{"formula": "Rh5Pt7", "sg": "C2/m", "xc": "r²SCAN", "N(E_F) [per eV per atom]": 1.54}
{"formula": "Ta4BTe4", "sg": "Pbam", "xc": "r²SCAN+rVV10", "N(E_F) [per eV per atom]": 0.45}
{"formula": "La2Rh3IrSi4", "sg": "P-4m2", "xc": "r²SCAN", "N(E_F) [per eV per atom]": 0.64}
{"formula": "HfPdAl", "sg": "P-62c", "xc": "r²SCAN", "N(E_F) [per eV per atom]": 0.41}